Calculated properties

| compound | case | functional | remark | difference between the polarities in the two interfaces' mean electron barrier (polarized up minus down) [eV] | energy difference between the polarities (polarized up minus down) [J/m²] |
|---|---|---|---|---|---|
| a shorted capacitor of wurtzite AlN (0001) between Ru(0001) electrodes | 8 cation planes thick, hcp Ru strained to fit the film, abrupt single-domain model, with 1 N added for each outermost cation at its top interface | PBEsol on r2SCAN+rVV10 geometries | not checked against measurements | -0.08 | -2.98 |